Calculated properties

| Crystal | Case | Theory | Remark | Result |
|---|---|---|---|---|
| aqueous [Au(CH3N5)2(OH)2]⁺ | square planar, singlet, ligand bound by 2 ring N, protonated at ring N ×2; ligand, in any protonation state: 5-aminotetrazolate | ωB97M-V/SMD//B3LYP-D4 with no outer waters | - | Au–N(ring) WBI 0.37; WBI(Au–OH) 0.49 |
| the reaction Ni(CH2CHCH2)(Cp)* → Ni(cyclo[CCHCHCHCH])(CH2CHCH2)* + H* on Ni/Si-terminated NiSi(111) precovered with 7.8 Ni per nm² | 1.16 nm² cell | RPBE//rev-vdW-DF2 | an adsorbed state may be short-lived | activation barrier relative to the adsorbed reactant 0.81 eV |
| gas-phase abstraction Rh(EtCp)(chd) + Br → Rh(cyclo[CH2CHCHCHCHCH])(EtCp) + HBr | chd: 1,3-cyclohexadiene | ωB97M-V//ωB97X-D3(BJ) | this method missed its lab check on transition metals' reaction enthalpies | enthalpy of reaction at 298 K -21.1 kJ mol⁻¹; Gibbs free energy change for the reaction at 100 °C and 1 bar -34.3 kJ mol⁻¹; Gibbs free energy change for the reaction at 200 °C and 1 bar -37.9 kJ mol⁻¹; Gibbs free energy change for the reaction at 300 °C and 1 bar -41.6 kJ mol⁻¹; Gibbs free energy change for the reaction at 400 °C and 1 bar -45.2 kJ mol⁻¹ |
| intermediate in the aqueous oxidation of the Si-H bond of Si(SiH3)3-H (a cluster model of silicon) by H2O2 | 1 further explicit water, etchant at 1 mol/L, multistep oxidation; at this point: adduct | B3LYP-D4/C-PCM | - | length of the Si–H bond to the leaving group 1.568 angstrom; silicon–oxygen distance in the new bond 2.014 angstrom; angle subtended at the central atom by the added group and the leaving group 171 degrees |